According to PBEsol, AlLiO2 [I41/amd] has a theoretical bandgap energy of 5.98 eV.

According to HSE06@PBE, CdS [P63mc] (on the lattice of CdSe) has a theoretical bandgap energy of 1.76 eV. Measurements on unstrained CdS (wurtzite, P63mc) find a band gap of 2.5 eV (bulk).

According to r2SCAN, β-cristobalite SiO2 [I-42d] (+1.5% biaxial strain in the (001) plane) has a theoretical bandgap energy of 6.43 eV. As measured, unstrained SiO2 (phase not stated) has a band gap of 8.95 eV.

At the vdW-DF-cx level, Cu2AgSb [P-6m2] shows a theoretical bandgap energy of 0.00 eV.

According to r2SCAN, TiRuNiAl [P4mm] has a theoretical bandgap energy of 0.00 eV.

According to HSE06, zinc blende CdTe has a theoretical bandgap energy of 1.57 eV. Experiment gives it a band gap of 1.44 eV (298 K).

At the r2SCAN level, Pd [Fm-3m] (+1.12% shear strain between [110] and [001]) shows a theoretical bandgap energy of 0.00 eV. In experiments on unstrained Pd (Fm-3m), the band gap is 0 eV (a metal, no gap).

According to r²SCAN+D3(BJ)-ATM, Hf2CO [R3m] has a theoretical bandgap energy of 0.00 eV.